At the HSE06 hybrid DFT level, In vacancy close to the In0.5Ga0.5As(110)/Al2O3 interface (7.0 Å toward the In0.5Ga0.5As interior from interface 2, at the lower (110) face of In0.5Ga0.5As against Al2O3, 4 As neighbour shell) (remark: one site in one model; the defect moves or rebonds away from this site; this method missed its lab check) shows a trap energy E_T − E_V for the +3/+1 transition, with respect to the In0.5Ga0.5As valence band of 0.05 eV, an E_CBM(In0.5Ga0.5As) − ε(+3/+1) of 0.47 eV, a Fermi level above the amorphous Al2O3 VBM at which charge states +3 and +1 have equal formation energy of 3.40 eV, a conduction band minimum of amorphous Al2O3 minus the (+3/+1) charge transition level of 2.04 eV, a trap energy E_T − E_V for the +1/-2 transition, with respect to the In0.5Ga0.5As valence band of 0.47 eV and an E_CBM(In0.5Ga0.5As) − ε(+1/-2) of 0.05 eV.
At the r2SCAN molecular dynamics level, one impact of a neutral 25 eV Ar atom on Si0.5Ge0.5(100)-(2×1), with one Cl on each dimer atom (incident along the normal, aimed at a point 0.1 Å from the highest Si atom, on a line that passes 0.64 Å from Cl 1.9 Å above the top and 0.10 Å from Si at the top, slab at 0 K, depths below the host's highest atom, negative above it) (remark: one trajectory, not a mean) shows a depth of the projectile at t = 1.2 fs of -5.56 Å, a depth of the projectile at t = 7.1 fs of -4.91 Å, a depth of the projectile at t = 13 fs of -4.26 Å, a depth of the projectile at t = 19.3 fs of -3.62 Å, a depth of the projectile at t = 25.6 fs of -3.13 Å and a depth of the projectile at t = 29.6 fs of -2.95 Å.
According to HSE06 hybrid DFT, a defect pair of S replacing N and a N-site vacancy (S(N)–V(N)) in c-BN (charge +1, spin 1/2, about Cs symmetry, nucleus: S with 4 B at 1.79 to 1.87 Å, part of the defect, 2.95 Å from the atom with the most spin) (remark: a lower, rearranged state exists) has a C_Q(³³S) of -3.92 MHz, an EFG asymmetry parameter η of 0.36, a local spin population from Voronoi analysis of 0.017 electrons, a l = 0 projected spin population in the atom's PAW sphere of 0.002 electrons, a p-orbital spin population in the atom's PAW sphere of 0.012 electrons and an integrated d spin density inside the atomic PAW sphere of -0.001 electrons.
According to ωB97X-D3(BJ), the metathesis reaction WOF4 + BCl3 → WOClF3 + BCl2F in the gas phase has a singlet TS entropy with respect to the isolated reactants (step 1 of 2, 298 K, 1 bar) of -168.5 J/(mol K) and a zero-point part of the activation enthalpy with respect to the separated reactants in step 1 of the 2-step singlet mechanism of 1.3 kJ mol⁻¹.
According to HSE06 hybrid DFT, a defect pair of Ca replacing Al and Ga replacing Al (Ca(Al)–Ga(Al)) in wurtzite AlN (charge 0, spin 1/2, about C1 symmetry, nucleus: N with 3 Al at 1.88 to 1.90 Å and 1 Ga at 1.91 Å, 2.85 Å from the atom with the most spin) has an isotropic hyperfine parameter A_iso of ¹⁴N of 3.56 MHz, a ¹⁴N anisotropic hyperfine constant b (A∥ = a + 2b) of 3.58 MHz, a ¹⁴N nuclear quadrupole coupling constant of 1.25 MHz, an EFG asymmetry parameter η of 0.03, a local spin population from Voronoi analysis of 0.062 electrons and a l = 0 projected spin population in the atom's PAW sphere of 0.002 electrons.
According to r2SCAN meta-GGA, an O atom (bonded to 1 In and 2 Zn; to 2 In and 2 Zn without the defect; 1.70 Å from the defect) at interstitial H (charge +1; as a hydroxyl; nearest metals Zn at 2.4 Å, In at 2.5 Å, Zn at 2.5 Å, In at 2.6 Å and Zn at 2.7 Å) in amorphous indium gallium zinc oxide with an atomic ratio of In:Ga:Zn = 1:1:4 (remark: not checked against measurements; a learned potential made the glass; includes a lasting rearrangement of the glass; without the cell's charged background, about 0.2 eV higher per unit of positive charge; with the core hole its sign may differ) has an O 1s binding energy shift in the initial-state approximation, relative to the O mean in the pristine film of -0.34 eV and an initial-state O 1s core-level binding energy shift relative to the same atom in the defect-free structure of 0.00 eV.
According to G0W0@ωB97X-D3(BJ)//ωB97X-D3(BJ), gaseous TiMe (name: methyltitanium) (remark: not checked against measurements) has a vertical ionization energy from occupied level 1 (counted from the HOMO, degenerate levels as one) of 6.4 eV, a vertical ionization energy from occupied level 2 (counted from the HOMO, degenerate levels as one) of 7.2 eV, a vertical ionization energy from occupied level 3 (counted from the HOMO, degenerate levels as one) of 8.8 eV, a vertical ionization energy from occupied level 4 (counted from the HOMO, degenerate levels as one) of 9.1 eV, a vertical ionization energy from occupied level 5 (counted from the HOMO, degenerate levels as one) of 12.9 eV and a vertical ionization energy from occupied level 6 (counted from the HOMO, degenerate levels as one) of 20.7 eV.
According to HSE06-D3(BJ)//r2SCAN+rVV10, the reaction O-H* + BCl3 + NMe3 → O-BCl2* + NMe3·HCl (first ligand exchange) on α-cristobalite SiO2(101) with a single-silanol density of 4.9 nm⁻² (simulation box cross-sectional area: 1.63 nm2) (remark: r2SCAN+rVV10 missed its lab check on barriers; a higher saddle may lie on the way; other bonds change too) has an intrinsic activation energy (adsorbed state to transition state) of 0.85 eV, an energy of the activated complex with the isolated reactants taken as zero of -1.29 eV, a reverse barrier from an intermediate of 1.62 eV and a largest energy rise from any state to any later state along the reaction coordinate, including product desorption of 1.53 eV.
At the r2SCAN with HSE06 band edges level, Na replacing Bi (Na(Bi)) in orthorhombic SrBi2Ta2O9 (Cmc21) (under the most favourable growth conditions for the dopant, Δμ_Na = -2.29 eV and Δμ_Bi = -1.57 eV relative to the elemental phases) (remark: not checked against measurements) shows a ΔE_f(q = +3) with the Fermi energy at the VBM of -0.63 eV, a ΔE_f(q = +2) with the Fermi energy at the VBM of 0.45 eV, a ΔE_f(q = +1) with the Fermi energy at the VBM of 1.53 eV, a ΔE_f(q = -2) with the Fermi energy at the VBM of 4.82 eV and a defect formation energy at mid-gap of 1.05 eV.
According to r2SCAN+rVV10 on r2SCAN geometries, brittle cleavage along a (0001) sheet of Cr solutes occupying Ru lattice sites in hexagonal Ru (P63/mmc) (Cr areal density 3.95 nm⁻², i.e. 1 per 4 in-plane primitive cells, uncharged cell, interlayer spacing 2.13 Å at the cut) (remark: the same calculation in r2SCAN missed its lab check; r2SCAN probably overstates the clean faces' magnetism) has a change in relaxed cleavage energy per chromium atom (energy of segregation from the crystal to the cleaved surface, negative means embrittlement) of -0.24 eV and a relative change in relaxed work of separation with respect to the pure crystal of -2.3 %.
At the r2SCAN meta-GGA level, W replacing Ni (W(Ni)) in orthorhombic Ni2Si (Pnma) (most favorable crystallographically distinct site, rich conditions limited only by the pure elements or spontaneous vacancies, no other intermetallics or compounds included) (remark: not checked against measurements) shows a heat of solution of bulk tungsten at the Ni-rich limit of 1.55 eV and a heat of solution of bulk tungsten at the Si-rich limit of 0.76 eV.
According to DFT-LDA, wurtzite ZnS with Ca on 8.33% of the cation sites (stress-free, one quasi-random Zn44Ca4S48 cell) (remark: not checked against measurements) has a piezoelectric coupling coefficient k_t^2 of 3.7 %.